{"formula": "2H-AlN", "case": "Ni at the Al position (Ni_Al), charge -1, spin 1, about Cs symmetry, nucleus: Al with 4 N at 1.89 to 1.90 Å, 4.95 Å from the atom with the most spin", "xc": "DD-PBE0 on HSE06 geometries", "quadrupole coupling eQVzz/h of ²⁷Al [MHz]": 0.75, "net spin on the atom (in its Voronoi cell) [electrons]": 0.002}